{"compound": "GaRh3As2", "space_group": "Pnma, No. 62", "method": "r2SCAN+rVV10", "bulk modulus B [GPa]": 181}